With RPBE ΔSCF on r²SCAN+rVV10 geometries, we obtain for a surface Ti atom (bonded to 5 N, and to O of the adsorbate; 0.1 Å below the adsorbate-free surface's top heavy atom; one of 2 alike) beside intact adsorbed MeSO3H on clean TiN(100) (surface coverage 0.86 nm⁻²) (remark: its lab check passed, but had no case like this; its calibration, in a metal, may not carry over; at best metastable, as a reacted form is lower) a core-level Ti 2p3/2 binding energy (from the Fermi level, calibrated to one measured line) of 454.79 eV.
Calculations on a surface Ti atom (bonded to H and 8 Si, and to C of the adsorbate; 0.1 Å above the adsorbate-free surface's top heavy atom) beside intact adsorbed InMe3 on bare C54-TiSi2(001) (coverage 0.64 per nm²) with r²SCAN ΔSCF on r²SCAN+rVV10 geometries (remark: its lab check passed, but had no case like this; the thin slab distorts; the surface is metastable, as it has a lower form; its calibration, in a metal, may not carry over; at best metastable, as a reacted form is lower) yield a core-level Ti 2p3/2 binding energy (from the Fermi level, calibrated to one measured line) of 454.14 eV.
With r²SCAN ΔSCF, we obtain for a Ti atom (bonded to 1 O at 1.95 Å, 1 C at 2.06 Å and 4 Al at 2.79 to 3.04 Å; in the electrode's outer plane) in a stack of amorphous HfO2 between Ti3AlC(001) electrodes (remark: atoms' shifts narrowly missed their lab check; one small model of the interface; the stack's own moments are left out) a core-level Ti 2p3/2 binding energy (from the Fermi level, calibrated to one measured line) of 454.54 eV and a core-level Ti 2p binding-energy shift (relative to the mean line inside the electrode) of 0.32 eV.
Calculations on a Ti atom (in C6H18N3Ti; bonded to 3 N, and to O of the surface) of the adsorbed product of the step O-H* + Ti(NMe2)4 → O-Ti(NMe2)3* + HNMe2 on surface-hydroxylated anatase TiO2(001) (4.7 OH_t/nm²) (surface coverage 0.78 nm⁻²) with HSE06 ΔSCF on r²SCAN+rVV10 geometries (remark: its lab check passed, but had no case like this; the real surface's full reconstruction is left out; its calibration, in a metal, may not carry over; the product may have lower forms; less sure for a transition metal in a compound) yield a core-level Ti 2p3/2 binding energy (from the vacuum level of the adsorbate-free surface, calibrated to one measured line) of 460.99 eV.
With r²SCAN ΔSCF, we obtain for a Ti atom (bonded to 4 N at 2.00 to 2.12 Å and 1 O at 2.17 Å; 2.3 Å from the defect's centre; in the electrode's outer plane) at an N vacancy (in the electrode's outer plane) in a stack of amorphous HfO2 between TiN(001) electrodes (remark: atoms' shifts narrowly missed their lab check; one small model of the interface; the stack has a lower, rebuilt form) a core-level Ti 2p3/2 binding energy (from the Fermi level, calibrated to one measured line) of 454.94 eV and a core-level Ti 2p binding-energy shift (relative to the mean line inside the electrode without the defect) of -0.24 eV.
With PBEsol ΔSCF on r²SCAN+rVV10 geometries, we obtain for a Ti atom (bonded to 4 I, and to 2 O of the surface) of intact adsorbed TiI4 on amorphous SiO2 with 4.1 OH per nm² (coverage 0.69 per nm²) (remark: its lab check passed, but had no case like this; one small patch, and a learned potential made the glass; the surface is metastable, as it has a lower form; its calibration, in a metal, may not carry over; less sure for a transition metal in a compound) a core-level Ti 2p3/2 binding energy (from the vacuum level of the adsorbate-free surface, calibrated to one measured line) of 462.06 eV.
With PBEsol ΔSCF on r²SCAN geometries, we obtain for a Ti atom (bonded to 5 N at 2.00 to 2.11 Å; in the electrode's outer plane) in a stack of amorphous Al2O3 sandwiched between TiN(001) electrodes (remark: atoms' shifts narrowly missed their lab check; one small model of the interface; the stack has a lower, rebuilt form) a core-level Ti 2p3/2 binding energy (from the Fermi level, calibrated to one measured line) of 455.61 eV, a core-level Ti 2p binding-energy shift (relative to the mean line inside the electrode) of 0.00 eV, an initial-state part of the Ti 2p shift (relative to the mean line inside the electrode) of 0.04 eV and a final-state (screening) part of the Ti 2p shift (relative to the mean line inside the electrode) of -0.04 eV.